| crystal | space group | functional | E(VB) − E(VB−1) [eV] |
|---|---|---|---|
| Rb2LiBS3 | C2 | r²SCAN+rVV10 | 0.02 |
| monoclinic C6H9N2O5P | Cc | r²SCAN+rVV10 | 0.00 |
| α-Be3N2 | - | DFT (r2SCAN) | 0.00 |
| C7H6O3S | P21/c | r²SCAN+rVV10 | 0.00 |
| TlYP2Se6 | P21 | r²SCAN+rVV10 | 0.09 |
| triclinic C22H18N4O2S2 | P-1 | r²SCAN+rVV10 | 0.00 |
| monoclinic Ba(C2H2O4)(C2O4)·2H2O | C2/c | r²SCAN+rVV10 | 0.00 |
| monoclinic Zn2BaRb2S4 | C2/m | r²SCAN+rVV10 | 0.12 |